DFT results

- amorphous SiO2 (4.1 OH/nm²), etch step (*O)3SiF + HF(g) → (*O)2SiF2 + *OH (HF breaking the Si-O back bond), initial Si site coordination: 1 F at 1.59 Å + 3 O at 1.60/1.63/1.63 Å, A_cell = 1.45 nm²: HSE06-D3(BJ)//r²SCAN+rVV10 (remark: r2SCAN+rVV10 missed its lab check on barriers; one patch of a glass that a learned potential made; one site of one small amorphous model; the reference surface relaxed to a lower form; the surface is metastable, as it has a lower form) activation energy from the adsorbed state 1.31 eV
- Al(N(CH3)2)I2 adsorbed on Al-terminated D023-ZrAl3(110): detailed balance with unit sticking on optB88-vdW//rev-vdW-DF2 (remark: the same calculation in rev-vdW-DF2 missed its lab check on binding energies; some starts fell apart, so it may be short-lived) desorption rate constant at 200 °C, log10(k/s⁻¹) -10.4, desorption rate constant at 300 °C, log10(k/s⁻¹) -5.4, desorption rate constant at 400 °C, log10(k/s⁻¹) -1.9
- amorphous In-Ga-Zn-O (In:Ga:Zn = 3:1:2), O atom (bonded to 2 In, 1 Ga and 1 Zn; 2.51 Å from the defect) at an O vacancy holding two H (charge 0; as two H on metals; the missing O was bonded to 2 In, 1 Ga and 1 Zn; nearest metals In at 2.0 Å, In at 2.2 Å, Ga at 2.3 Å, Zn at 2.8 Å and Ga at 3.3 Å): LAK on r²SCAN geometries (remark: such values missed their lab check; a learned potential made the glass; includes a lasting rearrangement of the glass) C_Q(¹⁷O) -1.92 MHz
- aqueous-phase ligand substitution [La(C2H3O2)(H2O)8]²⁺ + C2H3O2⁻ → [La(C2H3O2)2(H2O)5]⁺ + 3 H2O, ligand, in any protonation state: acetate: ωB97M-V/SMD//B3LYP-D4 with no outer waters (remark: this method missed its lab check; the method's mean absolute error on like measurements is 9.3 log units) lg K for complex formation at 25 °C 7.2, standard Gibbs free energy of reaction at 25 °C -41.2 kJ/mol
- monoclinic ZrO2 [P21/c], Vac_O–Sr_Zr complex, charge -1, spin 1/2, on the O site with 3 Zr at a mean 2.09 Å, about C1 symmetry, nucleus: O with 4 Zr at 2.10 to 2.28 Å, 5.54 Å from the atom with the most spin: HSE site-projected net spin of p character (PAW sphere) 0.006 electrons
- Hf0.5Zr0.5O2/SiO2 on a (001)-oriented silicon substrate, O atom (bonded to 2 Si at 1.63 to 1.65 Å with an angle of 166°; 4.7 Å from the defect's centre; 2.6 Å into the amorphous SiO2 from the Si/SiO2 interface at the channel's lower face) at an O vacancy (charge 0; 0.9 Å into the amorphous Hf0.5Zr0.5O2 from the SiO2/Hf0.5Zr0.5O2 interface nearest the channel's lower face) in a stack: PBEsol ΔSCF on HSE06 geometries (remark: atoms' shifts narrowly missed their lab check; one small model of the interface) O 1s core-level shift relative to the mean binding energy inside the defect-free amorphous SiO2 on the channel's upper face -0.05 eV, O 1s shift, initial-state part, relative to the mean line inside the defect-free amorphous SiO2 on the upper face of the channel 0.15 eV, ΔEFS(O 1s) relative to the mean line in defect-free amorphous SiO2 on the channel's upper face -0.20 eV
- InGaZnO4, recoiling O atom, layered, Ga/Zn-ordered structure, axes b < a < c, bonded to 3 In and 1 Zn, 182-atom cell at 0 K, kicked about 3° off [010], 43° from pointing at a bonded neighbour, on a line that passes 0.2 Å from the O atom 3.3 Å ahead: r²SCAN molecular dynamics (remark: may be off, as a trajectory didn't conserve energy well) max. KE of any other atom (E_PKA = 14.3 eV) 0.9 eV
- TiN [Fm-3m], atomic O_ads on the (100) face, unreconstructed, with the step along [010], on the vicinal (501) surface with terraces 10.5 Å wide, one O per 8.4 Å of step, with O at the step, bonded to 1 N of the terrace, 1 Ti of the step's foot and 1 Ti of the terrace: GGA-PBEsol z − z(unrelaxed step edge) -0.86 Å, lateral offset from the unrelaxed step edge toward the lower terrace 3.69 Å, minimum O-N distance 1.46 Å